Task: estimate the r²SCAN result for MnSnNi6 (Fm-3m).
Answer: volumetric mass density 9.118 g/cm³, mean nearest-neighbour distance 2.568 Å, a 7.262 Å, average distance from Mn to its 12 nearest neighbors 2.568 Å and average distance from Sn to its 12 nearest neighbors 2.568 Å

Q: What does r²SCAN give for MnPt4Co4 (I4/mmm)?
A: The volumetric mass density is 14.75 g/cm³, the mean nearest-neighbour distance is 2.515 Å, the a is 8.047 Å, the cell length c is 3.724 Å and the average distance from Co to its 12 nearest neighbors is 2.627 Å.

Q: What does r²SCAN give for Ag$_6$SiGeTe$_8$ (Pm)?
A: The volumetric mass density is 5.985 g/cm³, the mean nearest-neighbour distance is 2.641 Å, the a is 7.394 Å, the b is 8.634 Å, the cell length c is 7.688 Å and the angle β between the conventional lattice vectors a and c is 90.20 degrees.

Q: What does r²SCAN give for Ni6Sn4InBi (Amm2)?
A: The volumetric mass density is 9.156 g/cm³, the mean nearest-neighbour distance is 2.569 Å, the a is 5.076 Å, the b is 11.96 Å, the cell length c is 6.875 Å and the average distance from In to its 6 nearest neighbors is 2.655 Å.